Calculated properties

HfH (space group R-3m) was studied in GGA-PBEsol, where its density equals 12.11 g/cm³ and its density of states at the Fermi energy equals 0.51 per eV per atom. Pt₃Sb₄Th₃ (space group I4̄3d, #220) was studied in r²SCAN, where its density equals 11.99 g/cm³, its formation energy with respect to competing phases equals -219 meV atom⁻¹ and its atomisation energy per atom equals 5.78 eV atom⁻¹. Within r²SCAN, NaNbTe₂ (space group P6₃/mmc, #194) is found to have a calculated energy gap of 0.62 eV. Within r²SCAN+rVV10, LuYCl3 (space group C2/m) is found to have a lowest zone-center optical phonon frequency of 71 1/cm and a maximum zone-center phonon frequency with LO-TO splitting of 272 1/cm. Within r²SCAN+rVV10, I₂KTl (space group P4/mmm, #123) is found to have a density of 5.53 g/cm³, a formation energy with respect to competing phases of 25 meV atom⁻¹ and an atomisation energy per atom of 2.71 eV atom⁻¹. FGa (space group P4/nmm, #129) was studied in r²SCAN+rVV10, where its cell volume per atom equals 15.2 Å3/atom. Within r²SCAN, AlBe₂La (space group R3m, #160) is found to have a magnetic moment of 0.05 μB per atom. ClLaS (space group P4/nmm, #129) was studied in HSE, where its calculated smallest direct band-gap energy E_g,dir equals 4.00 eV.